Simulation summary

* KMoO₆P [#70]: r2SCAN shifted to the HSE06 gap long-wavelength limit of the optical refractive index n∞ 1.80, high-frequency dielectric constant 3.22, 589 nm refractive index 1.83, optical anisotropy Δn in the long-wavelength limit 0.127, Δn at 589 nm 0.138, V-number 29
* TiAgRbBr₆ [#149]: r2SCAN+rVV10 shifted to the HSE06 gap long-wavelength limit of the optical refractive index n∞ 2.04, high-frequency dielectric constant 4.15, 589 nm refractive index 2.71, optical anisotropy Δn in the long-wavelength limit 0.121, Δn at 589 nm 0.762, lowest photon energy with direct absorption coefficient α_dir ≥ 1 μm⁻¹ 2.08 eV